| formula | space group | system | theory | remark | result |
|---|---|---|---|---|---|
| As2TeSe2 | C2/m | Sn on As's site, site 4i at 0.12 0 0.43 | r2SCAN+rVV10 with HSE06 band edges | The perfect crystal gains by a distortion that a defect or a carrier set off in another calculation, so it is probably unstable at 0 K, and these numbers are for the undistorted form | unpaired electron count at charge 0 1; unpaired electron count at charge -1 0.00 |
| Li-Tl compound Li<sub>2</sub>Tl | #63 | neutral Li vacancy (VLi), 4c position, (x, y, z) = (0, 0.08, 0.25), lithium-rich environment | DFT (r2SCAN) | - | unrelaxed defect formation energy 1.02 eV |
| calcium chromium nitride (Ca<sub>2</sub>CrN<sub>3</sub>) | #2 | (001)-oriented surface, top layer N, then Ca | DFT (r2SCAN) | - | γ<sub>surf</sub> 1.08 J m-2 |
| Ag2GeTeS2 | Imm2 | (010) surface, ending in Ag over S | r2SCAN+rVV10 | - | outward shift δz of outer Ag atoms with respect to mid-slab -0.64 Å |
| Ti2O(PO4)2 | P-1 | interstitial Li, in the growth that favours it most | r2SCAN with HSE06 band edges | further charges may be stable | defect formation energy at mid-gap -0.29 eV |
| molybdenite (molybdenum disulfide) | #194 | complex formed by interstitial H and a F substitutional on S (H<sub>i</sub>–F<sub>S</sub>) | hybrid DFT (HSE06) | - | E<sub>b</sub> for E<sub>F</sub> at the VBM (energy cost of separating the pair) -0.11 eV; E<sub>b</sub> for E<sub>F</sub> at midgap (energy cost of separating the pair) 0.90 eV; E<sub>b</sub> for E<sub>F</sub> at the CBM (energy cost of separating the pair) 1.16 eV; E<sub>b</sub> for neutral pair from neutral constituents (energy cost of separating the pair) 1.13 eV |
| CsCeF5 | P21/c | (10-1) surface, ending in F (out of 3 F) over F, half a plane of F, 2 F, F, CsCeF3, Cs2Ce2F2, CsCeF3, F, 2 F and 3 F, from the bulk band edges | hybrid DFT (HSE06) | - | electron affinity χ 5.43 eV |
| ZrCuGeP | #129 | (100)-oriented surface, top layer ZrCuGeP, then ZrCuGeP | DFT (r2SCAN) | - | scalar surface stress ½ Tr f (positive if tensile) 0.8 N/m |